ligand exchange reaction [Hg(H2O)6]²⁺ + C6H5N3 → [Hg(C6H5N3)(H2O)5]²⁺ + H2O in water, ligand, in any protonation state: benzotriazole by ωB97M-V/SMD//B3LYP-D4 with no outer waters (remark: this method missed its lab check; the method's mean absolute error on like measurements is 9.3 log units) → log10 of the binding constant at 25 °C 2.4, standard Gibbs energy of reaction at 25 °C -13.6 kJ/mol
hydroxylated monoclinic HfO2(-111) surface (2.3 terminal OH/nm², 2.3 bridging OH/nm²), N atom (in C4H12NSi; bonded to 2 C and Si, and to Hf of the surface) of the adsorbed product of the step O-H* + SiH2(NEt2)2 → O-SiH2(NEt2)* + HNEt2, coverage 0.76 × 10¹⁴ cm⁻² by HSE06 ΔSCF on r²SCAN+rVV10 geometries (remark: its lab check passed, but had no case like this; the product may have lower forms) → core-level N 1s binding energy (from the vacuum level of the adsorbate-free surface, calibrated to one measured line) 403.84 eV
Si, Cl–Bi complex (Cl_i–Bi_Si), N↑ − N↓ equivalent to 0 μB at q = +2 and 1 μB at q = +1 by HISS (remark: one charge is never the lowest (negative U); the pair isn't bound at some charges; from an extrapolated curve; such values missed their lab check) → relaxation energy (charge +1, from the geometry of charge +2) 0.16 eV, Huang Rhys factor (charge +1, from the geometry of charge +2) 10
an O vacancy with added H and F near the interface of amorphous Al2O3 on amorphous SiO2, 1.2 Å into the amorphous Al2O3 from interface 1 by HISS (remark: one site in one model; shallow levels aren't counted; includes a wider rearrangement of the stack) → stable charge with the Fermi level at the VBM of amorphous Al2O3 2 e, stable charge with the Fermi level at the CBM of amorphous Al2O3 0.00 e
cleavage of AlHCl* into AlCl* and H* on the Al/Cu-terminated (101) surface of θ-phase CuAl2 by harmonic transition-state theory on RPBE//rev-vdW-DF2 → log10 of the forward rate constant in s⁻¹ (200 °C) 10.7, log10 of the forward rate constant in s⁻¹ (300 °C) 11.2, log10 of the forward rate constant in s⁻¹ (400 °C) 11.5, log10 of the backward rate constant in s⁻¹ (300 °C, per site at unit coverages) 8.8
Bi atom inserted into amorphous TiSi, initially placed in the largest voids and relaxed, averaged over sites by PBEsol on r²SCAN geometries (remark: the same calculation in r2SCAN missed its lab check; a learned potential made the glass; single hops understate the barrier to diffusion) → barrier of the easiest single hop 1.94 eV, solution energy at the easiest hop's saddle (against bulk Bi) 3.52 eV
hexagonal AlN (P63mc) with Pb substituting for 2.78% of the Al atoms (1.3×10²¹ cm⁻³), without spin-orbit coupling, periodic arrangement of neutral dopant atoms, undoped bulk r2SCAN cell dimensions by TASK on r²SCAN geometries (remark: not checked against measurements) → calculated mean energy of the minority-spin Pb s level in the gap (above the valence band edge) 3.66 eV, calculated bottom of the minority-spin Pb s level in the gap (above the valence band edge) 3.49 eV, calculated top of the minority-spin Pb s level in the gap (above the valence band edge) 3.75 eV, filling of the minority-spin Pb s level in the gap 0.0 %, share on Pb of the minority-spin Pb s level in the gap 36 %
bare Co(0001) surface, C atom (bonded to 3 H and S) of intact adsorbed MeSO3H, coverage 1.19 × 10¹⁴ cm⁻² by r²SCAN ΔSCF on r²SCAN+rVV10 geometries (remark: not checked against measurements; at best metastable, as a reacted form is lower) → core-level C 1s binding-energy shift (relative to C bonded to 3 H and S in gaseous MeSO3H, after adding the adsorbate-free surface's work function) -1.58 eV, initial-state part of the C 1s shift (relative to C bonded to 3 H and S in gaseous MeSO3H, after adding the adsorbate-free surface's work function) 0.40 eV, final-state (screening) part of the C 1s shift (relative to C bonded to 3 H and S in gaseous MeSO3H, after adding the adsorbate-free surface's work function) -1.98 eV